Simulation summary

At the r2SCAN-L level, HfN6WZr4 (P3m1) shows a density of states within about 0.4 eV of the Fermi level of 0.361 states/eV per atom.
At the DFT (r2SCAN) level, GeSi11C2 (R3m) (-2.4% uniaxial strain along [0001], other dimensions held) shows a density of states within about 0.4 eV of the Fermi level of 0.073 states/eV per atom, an energy relative to the unstrained cell of 8.542 meV/atom and a uniaxial stress, positive in tension of -6.636 GPa.